First-principles data

Within DFT-r2SCAN, a Zn atom (bonded to 4 O; 2.38 Å from the defect) at interstitial H (charge -1; as a hydroxyl; nearest metals Zn at 2.4 Å, Zn at 2.5 Å, Ga at 2.5 Å, Zn at 2.9 Å and Zn at 3.1 Å) in amorphous InGaZnO4 (cooled at 270 K/ps) (remark: such values missed their lab check; a learned potential made the glass; metals trap two of the electrons, and in HSE06 such forms are almost never as stable as charge +1) is found to have a ⁶⁷Zn NQCC (C_Q) of -19.5 MHz and a η_Q of 0.54.